Calculated properties

When HgCdOSe (Pca2$_1$) is calculated with DFT (r2SCAN), the bulk elastic modulus is 61 GPa.

We ran DFT (r2SCAN) on LaPdCuAl$_5$ (Imm2) and found that its bulk elastic modulus is 99 GPa.

We ran DFT (r2SCAN) on K$_4$Nb$_2$Si$_8$O$_{23}$ (P$\bar{1}$) and found that its bulk elastic modulus is 52 GPa.

We ran DFT (r2SCAN) on Cu2ZrTeSe2 (C2/m) and found that its bulk elastic modulus is 55 GPa.